First-principles data

* chalcopyrite zinc silicon arsenide: a fit to the RPA's screening (on r2SCAN's bands) reciprocal screening length 1.22 Å⁻¹
* Ag2InGaTe4 (space group I-4): a fit to the RPA's screening (on r2SCAN's bands) reciprocal screening length 1.15 Å⁻¹
* AgAlSiTe4 (space group I-4, No. 82): a fit to the RPA's screening (on r2SCAN's bands) reciprocal screening length 1.17 Å⁻¹
* Cs2Mg2Te3 (space group C2/m, No. 12): a fit to the RPA's screening (on r2SCAN's bands) reciprocal screening length 1.10 Å⁻¹
* magnesium aluminate spinel: a fit to the RPA's screening (on r2SCAN's bands) reciprocal screening length 1.47 Å⁻¹
* Be2Pb2AsP3 (space group C2): a fit to the RPA's screening (on r2SCAN's bands) reciprocal screening length 1.21 Å⁻¹
* Mg4HgS5 (space group R3m, No. 160): a fit to the RPA's screening (on r2SCAN's bands) reciprocal screening length 1.19 Å⁻¹
* SrBe3O4 (space group P-62c, No. 190): a fit to the RPA's screening (on r2SCAN's bands) reciprocal screening length 1.43 Å⁻¹
* BaCdO2 (space group Pnma): a fit to the RPA's screening (on r2SCAN's bands) reciprocal screening length 1.36 Å⁻¹
* LaInS3 (space group Pnma, No. 62): a fit to the RPA's screening (on r2SCAN's bands) reciprocal screening length 1.31 Å⁻¹
* wurtzite-derived Zn3WN4: a fit to the RPA's screening (on r2SCAN's bands) reciprocal screening length 1.40 Å⁻¹
* La2Si3O9 (space group P63/m): a fit to the RPA's screening (on r2SCAN's bands) reciprocal screening length 1.37 Å⁻¹
* CdIn4As4Se (space group R3m): a fit to the RPA's screening (on r2SCAN's bands) reciprocal screening length 1.14 Å⁻¹
* Rb2NaSbSe4 (space group I-42m): a fit to the RPA's screening (on r2SCAN's bands) reciprocal screening length 1.15 Å⁻¹
* strontium zirconate (SrZrO3) (space group Cmcm, No. 63): a fit to the RPA's screening (on r2SCAN's bands) reciprocal screening length 1.41 Å⁻¹
* InSeS (space group P2_1/c, No. 14): a fit to the RPA's screening (on r2SCAN's bands) reciprocal screening length 1.20 Å⁻¹